First-principles data

## a-Si3N4 with 4.3 NH2/nm² and 4.3 NH/nm², reaction N-H* + Ru(tmm)(CO)3 → N-Ru(CO)3(tmm·H)* (Ru(tmm)(CO)3 = tricarbonyl(trimethylenemethane)ruthenium) at a full inhibitor layer of 2,2,6,6-tetramethyl-3,5-heptanedione (enol) (bound by Hthd + NH2* → C11H19O2* + NH3; 1.7 per nm²), 1.16 nm² supercell, gas pressure 10 Pa
transition-state theory on rev-vdW-DF2//r2SCAN+rVV10 results
remark: not checked against measurements; from a constrained structure, not a true saddle; its edge-sharing tetrahedra may be unusually reactive; one patch of a glass that a learned potential made; the final products' energy is unknown; the slab has a lower form; with estimated vibrations
log10 of the net rate per site in s⁻¹ at 150 °C, ignoring competing reactions: -49.0
log10 of the net rate per site in s⁻¹ at 250 °C, ignoring competing reactions: -39.7
log10 of the net rate per site in s⁻¹ at 350 °C, ignoring competing reactions: -33.4

## bare TiN(100), reaction [C5H7O2]* + Ru(PhEt)(Et-chd) → [C5H7O2]Ru(PhEt)* + Et-chd (Ru(PhEt)(Et-chd) = (1-ethyl-1,4-cyclohexadiene)(ethylbenzene)ruthenium) at a full inhibitor layer of acetylacetone (enol) (bound by Hacac → C5H7O2* + ½ H2; 3.4 per nm²), less one molecule per cell,, 1.78 nm² cell, gas at 10 Pa
transition-state theory on r2SCAN+rVV10 results
remark: not checked against measurements; a higher saddle may lie on the way; a spectator ligand has slipped on or left its metal; from a constrained structure, not a true saddle; its electronic state is in doubt; with estimated vibrations
log10 of the net rate per site in s⁻¹ at 150 °C, ignoring competing reactions: -20.8
log10 of the net rate per site in s⁻¹ at 250 °C, ignoring competing reactions: -17.1
log10 of the net rate per site in s⁻¹ at 350 °C, ignoring competing reactions: -14.6

## a-SiO2 with a surface OH coverage of 4.1 per nm², reaction O-H* + MoF6 → O-MoF5* + HF at a full inhibitor layer of butylphosphonic acid (bound by BuPO3H2 + OH* → PC4H10O3* + H2O; 3.4 per nm²), less one molecule per cell,, 1.45 nm² supercell, gas pressure 10 Pa
transition-state theory on optB88-vdW//r2SCAN+rVV10 results
remark: not checked against measurements; an unconfirmed saddle; one patch of a glass that a learned potential made; the separated products may be too high; the slab has a lower form; with estimated vibrations
log10 of the net rate per site in s⁻¹ at 250 °C, ignoring competing reactions: -3.9
log10 of the net rate per site in s⁻¹ at 400 °C, ignoring competing reactions: -3.2
log10 of the net rate per site in s⁻¹ at 550 °C, ignoring competing reactions: -2.8

## bare W(110) surface, reaction Mo(C6H6)2 → C12H11Mo* + H* (by C-H scission), 1.13 nm² supercell, gas pressure 10 Pa
transition-state theory on optB88-vdW//r2SCAN+rVV10 results
remark: r2SCAN+rVV10 missed its lab check on sticking probabilities; a structure isn't fully relaxed; assumes that the H is carried off; crowded by its periodic images; the adsorbed molecule has a nearly broken bond
log10 of the net rate per site in s⁻¹ at 150 °C, ignoring competing reactions: 1.2
log10 of the net rate per site in s⁻¹ at 250 °C, ignoring competing reactions: 3.6
log10 of the net rate per site in s⁻¹ at 350 °C, ignoring competing reactions: 4.1
log10 of the net rate per site in s⁻¹ at 450 °C, ignoring competing reactions: 4.1

## a-TiO2 with a surface OH coverage of 4.1 per nm², reaction O-H* + Ti(NMe2)4 → O-Ti(NMe2)3* + HNMe2 (Ti(NMe2)4 = tetrakis(dimethylamido)titanium) at a full inhibitor layer of aniline (bound by aniline + OH* → C6H6N* + H2O; 2.7 per nm²), 1.46 nm² supercell, gas pressure 10 Pa
transition-state theory on optB88-vdW//r2SCAN+rVV10 results
remark: not checked against measurements; a surface atom is drawn up, over an unknown barrier; one patch of a glass that a learned potential made; the top may be a constrained point on the way into the layer; with estimated vibrations
log10 of the net rate per site in s⁻¹ at 150 °C, ignoring competing reactions: 0.8
log10 of the net rate per site in s⁻¹ at 250 °C, ignoring competing reactions: 1.2
log10 of the net rate per site in s⁻¹ at 350 °C, ignoring competing reactions: 0.0

## bare Ru(0001) surface, reaction Ru(dmpd)2 → C14H21Ru* + H* (by C-H scission; Ru(dmpd)2 = bis(2,4-dimethylpentadienyl)ruthenium) at a full inhibitor layer of (dimethylamino)trimethylsilane (bound by SiMe3(NMe2) → SiC5H14N* + ½ H2; 1.9 per nm²), 1.57 nm² supercell, gas pressure 10 Pa
transition-state theory on optB88-vdW//r2SCAN+rVV10 results
remark: not checked against measurements; an unconfirmed saddle; assumes that the H is carried off; the inhibitors move aside, over an unknown barrier; with estimated vibrations
log10 of the net rate per site in s⁻¹ at 150 °C, ignoring competing reactions: -9.1
log10 of the net rate per site in s⁻¹ at 250 °C, ignoring competing reactions: -7.9
log10 of the net rate per site in s⁻¹ at 350 °C, ignoring competing reactions: -7.0

## a-Al2O3 with a surface OH coverage of 7.2 per nm², reaction O-H* + AsH3 → O-AsH2* + H2, 1.11 nm² supercell, gas pressure 10 Pa
transition-state theory on HSE06-D3(BJ)//r2SCAN+rVV10 results
remark: r2SCAN+rVV10 missed its lab check on sticking probabilities; a lower path may exist; a product has no bond to the surface, and might desorb; includes a surface proton's move; one patch of a glass that a learned potential made; the slab has a lower form
log10 of the net rate per site in s⁻¹ at 150 °C, ignoring competing reactions: -18.0
log10 of the net rate per site in s⁻¹ at 250 °C, ignoring competing reactions: -14.5
log10 of the net rate per site in s⁻¹ at 350 °C, ignoring competing reactions: -12.1
log10 of the net rate per site in s⁻¹ at 450 °C, ignoring competing reactions: -10.4

## a-HfO2 with a surface OH coverage of 6.7 per nm², reaction Hf(NMe2)4 → HfC8H24N4(H)* (in which the surface's O-H bond parts, with what it took from the surface in brackets; Hf(NMe2)4 = tetrakis(dimethylamido)hafnium) at a full inhibitor layer of pyrrole (bound by pyrrole + OH* → C4H4N* + H2O; 3.3 per nm²), less one molecule per cell,, 1.19 nm² supercell, gas pressure 10 Pa
transition-state theory on r2SCAN+rVV10 results
remark: not checked against measurements; a product has no bond to the surface, and might desorb; from a constrained structure, not a true saddle; one patch of a glass that a learned potential made; the product can fall back, so it assumes a further step that takes 1 s; with estimated vibrations
log10 of the net rate per site in s⁻¹ at 150 °C, ignoring competing reactions: -1.2
log10 of the net rate per site in s⁻¹ at 250 °C, ignoring competing reactions: -5.0
log10 of the net rate per site in s⁻¹ at 350 °C, ignoring competing reactions: -7.5

## bare Cu(111) surface, reaction [C4H10O3P]* + MoCl5 → Cl* + [C4H10O3P]MoCl4* at a full inhibitor layer of butylphosphonic acid (bound by BuPO3H2 → PC4H10O3* + ½ H2; 5.4 per nm²), less one molecule per cell,, 1.48 nm² supercell, gas pressure 10 Pa
transition-state theory on r2SCAN+rVV10 results
remark: not checked against measurements; each molecule is taken to wait as the bound ion; from a constrained structure, not a true saddle; the adsorbed precursor is ionized, so this holds only at about one per cell; the product can fall back, so it assumes a further step that takes 1 s; the reference layer relaxed to a lower form; the top may be a constrained point on the way into the layer; with estimated vibrations
log10 of the net rate per site in s⁻¹ at 250 °C, ignoring competing reactions: -6.6
log10 of the net rate per site in s⁻¹ at 400 °C, ignoring competing reactions: -8.0
log10 of the net rate per site in s⁻¹ at 550 °C, ignoring competing reactions: -9.0

## bare Co(0001) surface, reaction Hf(NMe2)4 → C8H23HfN4* + H* (by C-H scission; Hf(NMe2)4 = tetrakis(dimethylamido)hafnium) at a full inhibitor layer of acetic acid (bound by AcOH → C2H3O2* + ½ H2; 6.8 per nm²), 1.47 nm² supercell, gas pressure 10 Pa
transition-state theory on r2SCAN+rVV10 results
remark: not checked against measurements; a product has no bond to the surface, and might desorb; assumes that the H is carried off; the inhibitors move aside, over an unknown barrier; with estimated vibrations
log10 of the net rate per site in s⁻¹ at 150 °C, ignoring competing reactions: -22.8
log10 of the net rate per site in s⁻¹ at 250 °C, ignoring competing reactions: -19.5
log10 of the net rate per site in s⁻¹ at 350 °C, ignoring competing reactions: -17.2

## bare Mo(110) surface, reaction Ru(dmbd)(CO)3 → Ru(dmbd)(CO)2* + CO* (Ru(dmbd)(CO)3 = tricarbonyl(2,3-dimethylbutadiene)ruthenium), 1.12 nm² supercell, gas pressure 10 Pa
transition-state theory on optB88-vdW//r2SCAN+rVV10 results
remark: r2SCAN+rVV10 missed its lab check on sticking probabilities; a lower path may exist; the product can fall back, so it assumes a further step that takes 1 s
log10 of the net rate per site in s⁻¹ at 150 °C, ignoring competing reactions: 0.6
log10 of the net rate per site in s⁻¹ at 250 °C, ignoring competing reactions: 0.6
log10 of the net rate per site in s⁻¹ at 350 °C, ignoring competing reactions: 0.5
log10 of the net rate per site in s⁻¹ at 450 °C, ignoring competing reactions: 0.5